Simulation summary

SrRhGe₃ [I4mm] | r²SCAN | formation energy -0.60 eV per atom
ordered Hf₀.₂₅Ti₀.₇₅S₀.₇₅Se₁.₂₅ [Pm] | LDA (remark: doubtful: it includes the strain energy of another functional's geometry) | formation energy -1.29 eV per atom
CuNi₂Si [P4/mmm] | r2SCAN-L (remark: doubtful: it includes the strain energy of another functional's geometry) | formation energy -0.26 eV per atom
LaCu₅ [F4̄3m] | PET-OMat-S (machine-learned potential) | formation energy -0.11 eV per atom; vs experimental value: LaCu5 (P6/mmm): formation enthalpy = -0.131 eV/atom (298 K)
AgScZr2 [P4mm] | LDA | formation energy -0.15 eV per atom
ZrAgZn2 [F-43m] | PBEsol+SOC | formation energy -0.17 eV per atom
La3SnN [Imm2] | HSE06 (remark: doubtful: it includes the strain energy of another functional's geometry) | formation energy -0.92 eV per atom
Li6OTe2 [Fm-3m] | PBEsol | formation energy -1.26 eV per atom